Computed values

[r2SCAN+rVV10] GdHg3Cd12PS15 (R3m): volume = 25 Å³/atom
[r2SCAN] (10-11)-oriented hexagonal YNbN2 surface (P6_3/mmc, No. 194): surface energy = 2.3 J/m2
[HSE06] hexagonal InAl2N3 (P6_1, No. 169): calculated least direct gap = 3.20 eV, calculated band gap with spin-orbit coupling = 3.20 eV
[PBEsol] L10 PtZn (P4/mmm), (101) surface: work function = 5.1 eV